Computed values

a-InGaZnO4 at a low density of 4.75 g/cm³, O atom (bonded to 1 In, 1 Ga and 1 Zn at 1.82 to 2.15 Å), defect-free, quenched sample 6
functional: r2SCAN meta-GGA
remark: such values missed their lab check; a learned potential made the glass
quadrupole coupling C_Q of ¹⁷O: 3.87 MHz
field-gradient asymmetry η: 0.15

In-Ga-Zn oxide (amorphous, 3:2:1 metal atomic ratio), O atom (bonded to 2 In and 1 Ga at 1.80 to 2.17 Å), defect-free, quenched sample 1
functional: HSE06 on r²SCAN geometries
remark: such values missed their lab check; a learned potential made the glass
quadrupole coupling C_Q of ¹⁷O: 5.95 MHz

In-Ga-Zn oxide (amorphous, 4:1:1 metal atomic ratio), O atom (bonded to 2 In and 2 Zn at 1.93 to 2.37 Å), defect-free, quenched sample 1
functional: r²SCAN with semicore states
remark: such values missed their lab check; a learned potential made the glass
quadrupole coupling C_Q of ¹⁷O: -1.53 MHz

In-Ga-Zn oxide (amorphous, 2:1:2 metal atomic ratio), O atom (bonded to 2 In, 1 Ga and 1 Zn; to 3 In and 1 Zn without the defect; 2.96 Å from the defect) at interstitial H (charge -1; as a hydroxyl; nearest metals Zn at 2.4 Å, Ga at 2.5 Å, Ga at 2.6 Å, In at 2.8 Å and Ga at 2.8 Å)
functional: LAK on r²SCAN geometries
remark: such values missed their lab check; a learned potential made the glass; the structure isn't a minimum in HSE06; it may ionize in a larger cell; metals trap two of the electrons, and in HSE06 such forms are almost never as stable as charge +1; includes a lasting rearrangement of the glass
quadrupole coupling C_Q of ¹⁷O: 2.28 MHz